{"compound": "Br₂ precursor or reactant on an unpassivated α-Al₂O₃(0001) surface", "system": "not dissociated, surface concentration 0.73E14 cm-2", "method": "r²SCAN+rVV10", "remark": "not checked against measurements", "adsorption energy (negative if bound) [eV]": -0.77}
{"compound": "C at the coincidence boundary between Mo (001) and TiN (001)", "system": "A = 0.79 nm² per solute, coincidence lattice of 8:9 surface meshes, azimuthal rotation 45°, TiN strained by -0.7% and -0.7%", "method": "r2SCAN", "remark": "not checked against measurements; an idealized interface, with no sites tried inside the TiN", "segregation energy at the most stable site, relative to an interstitial site in bulk Mo (negative = favorable segregation) [eV]": -2.23}
{"compound": "amorphous SiO2 with 1.4 free OH per nm²", "system": "etch step (*O)3SiF + HF(g) + HF(g) → (*O)2SiF2 + *OH + HF(g) (HF breaking the Si-O back bond, with a second HF as the proton's relay), at the Si that starts bonded to F at 1.58, O at 1.63, O at 1.63 and O at 1.65 Å, whose 1.65 Å bond breaks, 1.45 nm² cell", "method": "r²SCAN+rVV10", "remark": "a lower adsorbed state, with the proton already passed, may exist; one patch of a glass that a learned potential made; one site of one small amorphous model; other bonds change too; the surface is metastable, as it has a lower form", "ΔZPE‡ (relative to the adsorbed state) [eV]": -0.09}
{"compound": "a free-standing (100) film of 2 cation layers cut from polar orthorhombic (Pca21) HfO2", "system": "polar axis c, in-plane lattice relaxed, with areas as cut, bare", "method": "one-shot HSE06 on r²SCAN+rVV10 orbitals and geometries", "remark": "not checked against measurements", "ΔE_bulk of the parent phase relative to the m-phase (P21/c) [meV per cation]": 71.9}
{"compound": "product complex for the gas-phase ligand-exchange reaction Ta(CH₃O)₅ + AlH₃ → TaH(CH₃O)₄ + AlH₂(CH₃O)", "system": "singlet state", "method": "ωB97M-V//ωB97X-D3(BJ)", "remark": "not checked against measurements", "relative enthalpy ΔH at 298 K (isolated reactants taken as zero) [kJ/mol]": -194.3}
{"compound": "CN on Al/Ni-terminated NiAl(110)", "method": "rev-vdW-DF2", "remark": "this method missed its lab check", "ΔEf (vs. CH₄(g), NH₃(g), H₂(g)) [eV]": 2.27}
{"compound": "low-density amorphous InGaZnO₄ (5.24 g/cm³)", "system": "Ga atom (neighbours O at 1.82, 1.82 and 1.87 Å; nearest metal Ga at 2.77 Å; 1.57 Å from the defect) with the most spin in its sphere at an O vacancy (charge +1; the missing O was bonded to 2 Ga and 1 Zn; nearest metals Ga at 1.6 Å, Ga at 1.8 Å, Zn at 2.0 Å, Zn at 3.1 Å and Ga at 3.7 Å)", "method": "LAK on r²SCAN geometries", "remark": "not checked against measurements; a learned potential made the glass; the isotropic part lacks core polarization; this form is never the stable one in HSE06", "isotropic component of the ⁶⁹Ga hyperfine coupling tensor [MHz]": 867, "⁶⁹Ga hyperfine tensor eigenvalue closest to zero [MHz]": 798, "principal ⁶⁹Ga HFCC (middle in magnitude) [MHz]": 803, "principal ⁶⁹Ga hyperfine coupling constant of largest magnitude [MHz]": 999}
{"compound": "CuAu-ordered GaAlAs₂", "space_group": "P-4m2", "system": "substitutional Ag impurity at the Ga site, ordered alloy", "method": "HSE06", "remark": "less sure for a partly filled d or f shell", "E(−/0) - E_VBM [eV]": 0.45, "E_CBM - E(−/0) [eV]": 1.39, "E(2−/−) - E_VBM [eV]": 0.81, "E_CBM - E(2−/−) [eV]": 1.04}
{"compound": "O vacancy with added NH near the interface of amorphous Al₂O₃ on amorphous InGaZnO₄", "system": "0.7 Å from interface 2 on the amorphous InGaZnO₄ side", "method": "r2SCAN", "remark": "one site in one model; not checked against measurements", "NH-radical binding energy (bound if >0), q = +1 before and after binding [eV]": 4.89, "NH-radical binding energy (bound if >0), q = 0 before and after binding [eV]": 5.89}
{"compound": "gaseous MoHF⁻", "system": "sextet, anion of: fluorohydridomolybdenum", "method": "PBE0-D3(BJ)//ωB97X-D3(BJ)", "electronic energy of the quartet relative to the sextet [eV]": 0.67}
{"compound": "(0001) face of ruthenium with 25% of its hcp hollows filled by oxygen in a 2×2 superstructure", "system": "surface Ru atom (bonded to H and 9 Ru; 1.2 Å below the adsorbate-free surface's top heavy atom) beside intact adsorbed SiMe3(NMe2), 0.99 nm⁻² coverage", "method": "r²SCAN ΔSCF on r²SCAN+rVV10 geometries", "remark": "its lab check passed, but had no case like this", "ruthenium 3d5/2 electron binding energy below the Fermi level after calibration against a single experimental peak [eV]": 279.55, "Ru 3d5/2 BE shift from the substrate signal [eV]": -0.44, "Ru 3d5/2 BE shift from the substrate line (initial-state part only) [eV]": -0.40, "screening component of the substrate-referenced ruthenium 3d5/2 binding-energy shift [eV]": -0.04}
{"compound": "clean Ag(111)", "system": "ordered monolayer of the thiol C4H10S (R-SH → RS* + ½ H2, R = butyl), 3.97 molecules/nm², 2 per cell", "method": "r²SCAN+rVV10 on rev-vdW-DF2 geometries", "remark": "not checked against measurements; without the metal adatoms that real thiolates bind", "reaction energy per molecule relative to the uncoated surface and gas-phase molecules (negative = favorable) [eV]": -1.12}
{"compound": "H-terminated Si(110)", "system": "reaction CH3(g) + H* → CH4(g) (abstraction by a radical) at a surface Si atom, calculated in a cell of 1.25 square nanometers", "method": "HSE06-D3(BJ)//r²SCAN+rVV10 with a ωB97M-V cluster correction", "remark": "not checked against measurements", "E_ads before reaction (negative = bound) [eV]": -0.12, "reaction energy from separated reactants to separated products [eV]": -1.24, "ΔE_rxn from separated reactants to products still adsorbed on the surface [eV]": -1.34, "energy change on desorption of the product molecule (adsorbed → gas) [eV]": 0.11}
{"compound": "clean RuAl(110)", "system": "N atom (bonded to 3 C, and to Ru of the surface) of intact adsorbed NMe3, 1.00 nm⁻² coverage", "method": "RPBE ΔSCF on r²SCAN+rVV10 geometries", "remark": "its lab check passed, but had no case like this", "nitrogen 1s electron binding energy below the Fermi level after calibration against a single experimental peak [eV]": 400.19}
{"compound": "*SiHF₂ → *SiHF + *F over Mo(321)", "method": "rev-vdW-DF2", "TS F···Si distance (bond cleavage) [Å]": 2.35, "rigid-slab imaginary frequency at the first-order saddle point, given as a positive number [cm^-1]": 161, "total net Bader charge of the adsorbed species in the TS geometry [e]": -0.99, "zero-point vibrational energy correction to the forward reaction barrier [eV]": -0.04}
{"compound": "interstitial O in amorphous In-Ga oxide (In:Ga = 1:5)", "system": "at a site where it rests at charge 0 as a peroxide ion, with O bonded to Ga at 1.89 Å, In at 2.19 Å, and O bonded to Ga at 1.92 Å, Ga at 1.99 Å", "method": "HSE06", "remark": "a learned potential made the glass; not checked against measurements, and a related check on crystals missed; a single hole may be bound too weakly; one site in one model; a lower form of another sort isn't counted", "E_CBM - E(−/0) [eV]": 1.03, "E_CBM - E(2−/−) [eV]": 1.93, "E(−/0) - E_VBM [eV]": 2.11, "E(2−/−) - E_VBM [eV]": 1.22}
{"compound": "pair of neutral Ru and Os atoms in vacuum", "system": "head-on impact, CM-frame energies, lowest electronic state obtained", "method": "scalar-relativistic r²SCAN", "remark": "not checked against measurements", "r_min at 300 eV [Å]": 0.951, "r_min at 1000 eV [Å]": 0.725, "r_min at 3000 eV [Å]": 0.533}
{"compound": "Ru at the Σ5 (310)[001] symmetric tilt grain boundary in fcc Cu", "system": "substituting for Cu, 2.47 solute atoms per nm²", "method": "LDA + Landauer transport", "remark": "the same calculation in r2SCAN missed its lab check on pure metals' clean boundaries; what a magnetic solute adds depends strongly on the functional; the functionals differ on the solute's moment; may not be converged; its magnetic state is unsure", "spin-up specific resistance [fΩ m²]": 0.893, "RA of the spin-down channel alone [fΩ m²]": 0.893}
{"compound": "nickel disilicide", "space_group": "Fm-3m", "system": "freestanding [100]-oriented nanowire, 0.61 nm in diameter,, wire stoichiometry Ni₄Si₈, 12 atoms in the 1D unit cell", "method": "r2SCAN", "remark": "partly reconstructed from the ideal cut; magnetic here, unlike the bulk, perhaps spuriously", "average bond length change upon relaxation from the ideal cut [%]": 0.1, "maximum internuclear distance across the wire [Å]": 4.9}
{"compound": "Si₀.₅Ge₀.₅(100)-2×1 with one F saturating the dangling bond of each dimer atom", "system": "etch step (*Ge)(*GeF)(*Si)SiF + F2(g) → (*Ge)(*GeF)SiF2 + *SiF (F2 breaking the Si-Si back bond), scission of the 2.35 Å bond at the Si center initially coordinated by one F (1.59 Å), one Si (2.35 Å) and two Ge (2.39, 2.47 Å), 1.22 nm² cell", "method": "RPBE//r²SCAN+rVV10", "remark": "not checked against measurements; one random arrangement of the alloy", "relative energy of the product (separated reactants = 0) [eV]": -6.31}
{"compound": "HZO", "space_group": "Pc", "system": "diffusion of interstitial In, an ordered alloy, path: the lowest for long-range travel along one line, charge +3", "method": "r2SCAN", "remark": "depends on the cell's size; a rival form or path lies close; not checked against measurements", "lowest principal value of the elastic dipole difference, saddle point minus orientation-averaged ground state (positive = expansive) [eV]": -13.6, "ΔP2 (ΔP1 ≤ ΔP2 ≤ ΔP3), principal values of the saddle-point elastic dipole minus the orientation-averaged ground-state dipole, positive = expansive [eV]": -0.1, "max. principal value of the migration dipole tensor, transition state minus orientational average of the ground state (> 0 for expansion) [eV]": 12.7}
{"compound": "wz-AlN:Zn,Hf with 8.33% Zn and 8.33% Hf as percentages of all cation sites", "system": "(0001) film, in-plane biaxial strain +2%, a single quasi-random Al₄₀Zn₄Hf₄N₄₈ configuration", "method": "r2SCAN", "remark": "not checked against measurements", "c-axis longitudinal acoustic velocity with piezoelectric stiffening [km/s]": 8.61}
{"compound": "bixbyite indium sesquioxide", "space_group": "Ia-3", "system": "substitutional Sb impurity at the In site, charge +2, on the In site with 6 O at 2.18 Å, atom: O with 1 Sb at 2.01 Å and 3 In at 2.22 to 2.33 Å, 2.0 Å from the defect", "method": "r²SCAN ΔSCF", "remark": "such values missed their lab check", "ΔEB(O 1s) relative to the perfect crystal [eV]": 1.38, "initial-state contribution to the O 1s core-level shift relative to the perfect crystal [eV]": 1.35, "final-state relaxation contribution to the O 1s BE shift from the perfect-lattice value [eV]": 0.03}
{"compound": "tetragonal (P42/nmc) ZrO2 with Sr on 3.12% of the cation sites and compensating vacancies on 1.56% of the O sites", "system": "clamped to the polar phase's (001) plane at -1% biaxial strain, in its own lowest orientation, one quasi-random Zr31SrO63 cell", "method": "HSE06 on r²SCAN+rVV10 geometries", "remark": "the same calculation in r2SCAN+rVV10 missed its lab check", "relative energy (polar Pca2_1 film = 0) [meV per formula unit]": 24.1}